Computed values

Calculations on the second transition state in the aqueous oxidation of the Ge-H bond of GeH(GeH3)(OH)-H (a cluster model of germanium) by H2O2 (3 further explicit waters, etchant at 1 mol/L, multistep oxidation; at this point: H-O forms, Ge-H breaks and O-O breaks) with ωB97M-V/SMD//B3LYP-D4 yield a Wiberg bond order (WBO) of the germanium–hydrogen bond to the leaving group of 0.69, an IAO net charge q(Ge) of the central atom of 0.78 e and an intrinsic atomic orbital (IAO) charge of the departing hydrogen of -0.06 e.
With ωB97M-V/SMD//B3LYP-D4, we obtain for the first transition state in the aqueous oxidation of the Ge-H bond of Ge(GeH3)F2-H (a cluster model of germanium) by peracetic acid (3 further explicit waters, etchant at 1 mol/L, multistep oxidation; at this point: Ge-O forms and H transfer) a Wiberg bond order (WBO) of the germanium–hydrogen bond to the leaving group of 0.90, an IAO net charge q(Ge) of the central atom of 1.12 e, an intrinsic atomic orbital (IAO) charge of the departing hydrogen of -0.10 e and a Wiberg bond order (WBO) of the forming germanium–oxygen bond of 0.27.